Simulation summary

formula, space group, functional, remark, energy relative to the composition-weighted average of PtPdSi and NiPdSi in their Amm2 forms [meV atom⁻¹]
NiPd3Pt2Si3, Amm2, DFT-LDA, doubtful: it includes the strain energy of another functional's geometry, -29.13